DFT results

crystal; symmetry; system; experiment; method; remark; result
NaAuBr3 (sodium gold bromide); #12; sheared by +2.25% between the [001] and [010] axes; -; PBE; -; "mean nearest-neighbour (NN) spacing 2.586 Å; minimum first-shell distance around Au 2.477 Å; distance from gold to the furthest atom in its first coordination sphere 2.524 Å"
CdSnO2 (cadmium tin oxide); #11; at 9 gigapascals; -; PBE+D3(BJ); -; "unit-cell parameter a 5.009 Å; b lattice parameter 3.316 Å; lattice parameter c 7.361 Å; crystal density 7.189 g/cm^3; mean nearest-neighbour (NN) spacing 2.100 Å"
KTl2CrF6 (potassium thallium chromium fluoride); #225; -; -; PBE+U; -; volume 18.2 Å³ per atom
Cd3MgZn2O6 (cadmium magnesium zinc oxide); #157; -; -; r²SCAN+rVV10; -; formation enthalpy -1.58 eV/atom
δ-niobium nitride; -; -; -; PBEsol; -; Fermi velocity averaged over the Fermi surface 9.020 10⁵ m/s
SiGe; #194; -; -; PBEsol; -; "density of states N(E) averaged over approximately EF ± 0.2 eV 0.367 states/eV per atom; Fermi velocity averaged over the Fermi surface 11.03 10⁵ m/s; polycrystalline shear modulus in the Voigt-Reuss-Hill approximation 28.95 GPa; Young's modulus E in the Hill approximation 77.65 GPa; energy per atom referenced to the P3m1 structure 249.0 meV/atom; ν_VRH 0.341"
cubic lanthanum oxide; -; -; La2O3 (A-type, P-3m1): formation enthalpy -1793.7 kJ/mol, or -3.7181 eV/atom (298 K); r²SCAN; doubtful: it includes the strain energy of another functional's geometry; formation enthalpy -3.75 eV/atom
Ti2Pb3C3Sn2; #160; -; -; SevenNet-l3i5 (machine-learned potential); without LO-TO splitting; ω_max(Γ) 607 1/cm
In3B5N8; #156; -; -; PBE+D3(BJ); -; volume 11.4 Å³ per atom
Li2TaVSe6 (lithium tantalum vanadium selenide); #146; -; -; PET-OMAD-S (machine-learned potential); -; lowest zone-center optical phonon frequency (negative if imaginary) 45.74 1/cm
CdZnTe2; R3m; +2.25% shear strain between [1-100] and [11-20]; -; HSE06@PBE; -; calculated Eg 1.47 eV
RbBSe3; #14; (100) plane strained biaxially by +0.8%; -; PBE; -; CBM effective mass 0.83 m_0
GaAl4As5 (gallium aluminum arsenide); #160; -; -; PBE; -; formation enthalpy -0.47 eV/atom
Hf2MoMnAl2; Amm2; -1% biaxial strain in the (010) plane; -; PBE; -; volume 16.6 Å³ per atom
NaAgPdH4 (sodium silver palladium hydride); #129; -; -; PBE; -; formation enthalpy -0.03 eV/atom
intermetallic NaCu2; #227; -; -; PBEsol; -; "crystal density 5.536 g/cm^3; mean nearest-neighbour (NN) spacing 2.660 Å; unit-cell parameter a 7.115 Å; avg. NN distance at the Cu site (6 neighbors) 2.515 Å"